Calculated properties

According to DD-PBE0 on HSE06 geometries, an interstitial zirconium atom (Zr<sub>i</sub>) in elemental silicon (charge +1, spin 3/2, about Td symmetry, nucleus: Si with 4 Si at 2.34 to 2.36 Å, 4.54 Å from the atom with the most spin, mean of 12 alike) has a Voronoi atomic spin population ρ of 0.014 electrons.